Task: estimate the PBE result for Cu2TlTe2 (space group I4/mmm) (-0.5% biaxial strain in the (001) plane).
Answer: mean density of states in a window of roughly ±0.2 eV centred on E$_{F}$ 0.343 states/eV per atom, strain energy 0.218 meV atom⁻¹ and ⟨σ$_{∥}$⟩ (tension positive) -0.269 GPa

Q: What does r2SCAN+rVV10 give for Ba$_{2}$BiTaO$_{6}$ (space group P4/mmm, tetragonal)?
A: The mean density of states in a window of roughly ±0.2 eV centred on E$_{F}$ is 0.087 states/eV per atom.

Task: estimate the LDA result for GeSi$_{3}$C$_{3}$Sn (space group P3m1, trigonal) (9 GPa).
Answer: mean density of states in a window of roughly ±0.2 eV centred on E$_{F}$ 0.174 states/eV per atom

Q: What does r²SCAN give for ordered Zr$_{0.5}$Ti$_{0.5}$Se$_{2}$ (space group P2/m, monoclinic) (biaxially strained by +1% in the (100) plane, cell otherwise fixed) (remark: doubtful)?
A: The mean density of states in a window of roughly ±0.2 eV centred on E$_{F}$ is 0.109 states/eV per atom.

Q: What does LDA give for VSnSSe3 (space group P3m1)?
A: The mean density of states in a window of roughly ±0.2 eV centred on E$_{F}$ is 0.530 states/eV per atom, the spin polarization near E$_{F}$ is 73.65 % and the largest atomic spin magnetic moment is 1.172 Bohr magnetons.

Task: estimate the PBE result for ScTaP$_{2}$ (space group P6$_{3}$/mmc, hexagonal).
Answer: mean density of states in a window of roughly ±0.2 eV centred on E$_{F}$ 0.129 states/eV per atom

Task: estimate the PBEsol result for a two-dimensional (2D) nanosheet of RuOCl$_{2}$ (+1% in-plane biaxial strain).
Answer: mean density of states in a window of roughly ±0.2 eV centred on E$_{F}$ 0.271 states/eV per atom

Q: What does PBEsol give for Sn$_{3}$Ge$_{2}$Si (space group P3m1, trigonal)?
A: The mean density of states in a window of roughly ±0.2 eV centred on E$_{F}$ is 0.143 states/eV per atom.

Task: estimate the PBEsol result for Sc$_{4}$AgPb (space group P$\bar{6}$m2, hexagonal).
Answer: mean density of states in a window of roughly ±0.2 eV centred on E$_{F}$ 1.271 states/eV per atom

Q: What does WC+SOC give for 4H-gold?
A: The mean density of states in a window of roughly ±0.2 eV centred on E$_{F}$ is 0.309 states/eV per atom.

Task: estimate the r²SCAN result for BaTaO$_{3}$ (space group Pm$\bar{3}$m, cubic).
Answer: mean density of states in a window of roughly ±0.2 eV centred on E$_{F}$ 0.233 states/eV per atom

Task: estimate the WC result for EuMn$_{2}$P$_{2}$ (space group P$\bar{3}$m1, trigonal).
Answer: mean density of states in a window of roughly ±0.2 eV centred on E$_{F}$ 0.842 states/eV per atom, spin polarization near E$_{F}$ 37.84 % and largest atomic spin magnetic moment 6.532 Bohr magnetons

Task: estimate the MS2 result for Cu3Au-type TiPt$_{3}$ (biaxially strained by +2.4% in the (001) plane, cell otherwise fixed).
Answer: mean density of states in a window of roughly ±0.2 eV centred on E$_{F}$ 0.345 states/eV per atom and Fermi velocity averaged over the Fermi surface 2.838 10⁵ m/s

Task: estimate the PBEsol result for TiPtSi (space group F222, orthorhombic).
Answer: mean density of states in a window of roughly ±0.2 eV centred on E$_{F}$ 0.868 states/eV per atom

Task: estimate the PBE+D3(BJ) result for TiPS3 (space group R-3) (+1% biaxial strain in the (0001) plane).
Answer: mean density of states in a window of roughly ±0.2 eV centred on E$_{F}$ 0.463 states/eV per atom, spin polarization near E$_{F}$ 5.13 %, largest atomic spin magnetic moment 0.494 Bohr magnetons, strain energy 1.538 meV atom⁻¹ and ⟨σ$_{∥}$⟩ (tension positive) 1.445 GPa

Q: What does rev-vdW-DF2 give for NbN (space group Fm-3m)?
A: The mean density of states in a window of roughly ±0.2 eV centred on E$_{F}$ is 0.490 states/eV per atom and the Fermi velocity averaged over the Fermi surface is 8.361 10⁵ m/s.

Q: What does PBEsol give for FeNiAsBr (space group P3m1, trigonal)?
A: The mean density of states in a window of roughly ±0.2 eV centred on E$_{F}$ is 1.164 states/eV per atom, the Fermi velocity averaged over the Fermi surface is 1.926 10⁵ m/s, the spin polarization near E$_{F}$ is -34.05 % and the largest atomic spin magnetic moment is 2.215 Bohr magnetons.

Q: What does LDA give for bcc silver?
A: The mean density of states in a window of roughly ±0.2 eV centred on E$_{F}$ is 0.268 states/eV per atom, the Fermi velocity averaged over the Fermi surface is 14.14 10⁵ m/s, the C11 is 129.8 GPa, the C12 is 137.5 GPa and the C44 is 82.55 GPa.

Task: estimate the SCAN result for NbMo (space group Cmmm, orthorhombic) (+3% biaxial strain parallel to (100)).
Answer: mean density of states in a window of roughly ±0.2 eV centred on E$_{F}$ 0.668 states/eV per atom, Fermi velocity averaged over the Fermi surface 7.109 10⁵ m/s, strain energy 36.13 meV atom⁻¹ and ⟨σ$_{∥}$⟩ (tension positive) 11.21 GPa

Q: What does vdW-DF2 give for AgCo (space group R$\bar{3}$m, rhombohedral)?
A: The mean density of states in a window of roughly ±0.2 eV centred on E$_{F}$ is 0.962 states/eV per atom, the Fermi velocity averaged over the Fermi surface is 3.585 10⁵ m/s, the spin polarization near E$_{F}$ is -70.68 % and the largest atomic spin magnetic moment is 1.729 Bohr magnetons.

Q: What does r²SCAN give for theta-dinickel silicide (10 GPa)?
A: The mean density of states in a window of roughly ±0.2 eV centred on E$_{F}$ is 0.521 states/eV per atom.

Q: What does LDA give for MoReSe$_{4}$ (space group Cm, monoclinic) (uniaxially strained by -3.6% along [100])?
A: The mean density of states in a window of roughly ±0.2 eV centred on E$_{F}$ is 0.447 states/eV per atom.

Q: What does PBEsol give for LuRu$_{3}$C (space group Pm$\bar{3}$m, cubic) (biaxially strained by +2.4% in the (110) plane, cell otherwise fixed)?
A: The mean density of states in a window of roughly ±0.2 eV centred on E$_{F}$ is 0.804 states/eV per atom, the strain energy is 26.76 meV atom⁻¹ and the ⟨σ$_{∥}$⟩ (tension positive) is 12.51 GPa.

Task: estimate the LDA result for L12 scandium trialuminide.
Answer: mean density of states in a window of roughly ±0.2 eV centred on E$_{F}$ 0.301 states/eV per atom